When LaBiTe (P4/nmm) (start: r²SCAN) is calculated with G₀W₀@r2SCAN, the τ_h at 2 eV (G₀W₀) is 12.1 fs, the hot-hole inelastic mean free path λ_h at 2 eV from one-shot GW is 4.1 nm and the hot-electron inelastic mean free path at 5 eV calculated with G0W0 is 0.9 nm.